Calculated properties

With DFT-LDA, we obtain for cesium potassium indium oxide (CsKIn₂O₂) in Cm, No. 8 a hole mass (harmonic mean over directions) of 1.060 m_e, a shear modulus (Hill average) of 15.11 GPa, a Young's modulus (Hill average) of 38.33 GPa, a Poisson's ratio (Hill average) of 0.269 and a longitudinal speed of sound in a polycrystal of 3.089 km/s. Calculations on Cs2K2AuCl3 in P4/mmm with r2SCAN meta-GGA yield a hole mass (harmonic mean over directions) of 0.979 m_e, a highest zone-centre vibration of the computed cell of 138.5 cm⁻¹ and an energy of mixing from K4AuCl3 and Cs4AuCl3 in the Pm-3m structure of 35.46 meV/atom. With DFT (PBEsol), we obtain for FrK3Cl4 in Cmmm (remark: doubtful) a hole mass (harmonic mean over directions) of 1.598 m_e. With DFT-LDA, we obtain for Sn2Ge2SeTe3 in R3m (remark: doubtful) a hole mass (harmonic mean over directions) of 0.198 m_e.